Calculated properties

Task: estimate the r2SCAN result for Ir2B (space group Fdd2, no. 43).
Answer: optical reflectivity R at 450 nm 51 %, optical reflectivity R at 550 nm 55 %, optical reflectivity R at 633 nm 56 % and optical reflectivity R at 650 nm 57 %

Q: What does r2SCAN give for Ca2GaSi3 (space group Imm2)?
A: The optical reflectivity R at 450 nm is 40 %, the optical reflectivity R at 550 nm is 39 %, the optical reflectivity R at 633 nm is 46 % and the optical reflectivity R at 650 nm is 48 %.

Q: What does r2SCAN give for Sc2NiPtGa4 (space group Amm2, no. 38)?
A: The optical reflectivity R at 450 nm is 49 %, the optical reflectivity R at 550 nm is 51 %, the optical reflectivity R at 633 nm is 54 % and the optical reflectivity R at 650 nm is 54 %.

Q: What does r2SCAN give for Ca2Mg3Au2 (space group C2/m, no. 12)?
A: The optical reflectivity R at 450 nm is 70 %, the optical reflectivity R at 550 nm is 73 %, the optical reflectivity R at 633 nm is 74 % and the optical reflectivity R at 650 nm is 74 %.

Task: estimate the r2SCAN result for BaZnSn4 (space group Cmcm).
Answer: optical reflectivity R at 450 nm 57 %, optical reflectivity R at 550 nm 60 %, optical reflectivity R at 633 nm 63 % and optical reflectivity R at 650 nm 63 %

Task: estimate the r2SCAN result for IrPd2Al4 (space group Cmmm, no. 65).
Answer: optical reflectivity R at 450 nm 41 %, optical reflectivity R at 550 nm 54 %, optical reflectivity R at 633 nm 53 % and optical reflectivity R at 650 nm 53 %

Q: What does r2SCAN give for CeZn2Ga2 (space group I4/mmm, no. 139)?
A: The optical reflectivity R at 450 nm is 56 %, the optical reflectivity R at 550 nm is 57 %, the optical reflectivity R at 633 nm is 57 % and the optical reflectivity R at 650 nm is 56 %.

Task: estimate the r2SCAN result for ZrAg2Zn3 (space group P4/mmm, no. 123).
Answer: optical reflectivity R at 450 nm 42 %, optical reflectivity R at 550 nm 56 %, optical reflectivity R at 633 nm 71 % and optical reflectivity R at 650 nm 73 %

Q: What does r2SCAN give for Ti3Ru4Zn (space group P4/mmm, no. 123)?
A: The optical reflectivity R at 450 nm is 60 %, the optical reflectivity R at 550 nm is 57 %, the optical reflectivity R at 633 nm is 54 % and the optical reflectivity R at 650 nm is 54 %.

Task: estimate the r2SCAN result for EuCdPb (space group P63mc).
Answer: optical reflectivity R at 450 nm 60 %, optical reflectivity R at 550 nm 64 %, optical reflectivity R at 633 nm 59 % and optical reflectivity R at 650 nm 58 %

Task: estimate the r2SCAN result for Sc4In (space group I4/m, no. 87).
Answer: optical reflectivity R at 450 nm 47 %, optical reflectivity R at 550 nm 57 %, optical reflectivity R at 633 nm 58 % and optical reflectivity R at 650 nm 57 %

Q: What does r2SCAN give for Mg2HfNbN4 (space group P2/m, no. 10)?
A: The optical reflectivity R at 450 nm is 30 %, the optical reflectivity R at 550 nm is 18 %, the optical reflectivity R at 633 nm is 11 % and the optical reflectivity R at 650 nm is 10 %.

Task: estimate the r2SCAN result for BaCa2Al9 (space group R-3m).
Answer: optical reflectivity R at 450 nm 65 %, optical reflectivity R at 550 nm 64 %, optical reflectivity R at 633 nm 68 % and optical reflectivity R at 650 nm 69 %

Q: What does r2SCAN give for PtSnSi (space group R-3m, no. 166)?
A: The optical reflectivity R at 450 nm is 56 %, the optical reflectivity R at 550 nm is 64 %, the optical reflectivity R at 633 nm is 72 % and the optical reflectivity R at 650 nm is 73 %.

Q: What does r2SCAN give for ZrTiGa2 (space group Pmmm)?
A: The optical reflectivity R at 450 nm is 48 %, the optical reflectivity R at 550 nm is 49 %, the optical reflectivity R at 633 nm is 53 % and the optical reflectivity R at 650 nm is 53 %.

Task: estimate the r2SCAN result for TaRhZn (space group P6_3/mmc, no. 194).
Answer: optical reflectivity R at 450 nm 58 %, optical reflectivity R at 550 nm 59 %, optical reflectivity R at 633 nm 56 % and optical reflectivity R at 650 nm 56 %